CuAl3 in Pm-3m, (111) surface, 9.1 Å film | PET-OMat-S (machine-learned potential) | E_surf 0.74 J/m²
Li2AgAl in F-43m, neutral Ag-on-Li antisite (next to 4 Al and 4 Li), 32-atom cell | WC | density of states within about 0.4 eV of the Fermi energy 0.323 states/eV per atom
W3MoSe4Te4 in Cm, monoclinic, neutral Se_i, 24-atom cell | r2SCAN (remark: doubtful: the moment doesn't fit the electron count, so bands are partly filled on this k-mesh) | calculated gap between the highest occupied and lowest unoccupied levels 0.000 eV
Au2InSnSb2 in R3m, rhombohedral, neutral Au_Sn, 24-atom cell, from the pure elements | PET-OMat-S (machine-learned potential) | energy of formation 0.03 eV